Calculated properties

We ran DFT-r2SCAN on a monoclinic FeAsTe(010) slab [P21/c, no. 14] (t_film = 9.1 Å) and found that its electron affinity is 5.06 eV. When a 2D slab of monoclinic NaAlP2Se6 [C2, no. 5] (2-layer-thick film) is calculated with HSE12, the electron affinity is 3.52 eV. We ran DFT-HSE06 on a monoclinic NaAuSe2(010) slab [P21/c, no. 14] (t_film = 16.7 Å) and found that its electron affinity is 4.67 eV. We ran DFT (LDA) on a thin (010)-oriented layer of Cd4ZnS5 (thickness ≈ 10 Å, indexed as {110} in the underlying cubic cell, Se substituted for the outermost S) and found that its electron affinity is 4.55 eV.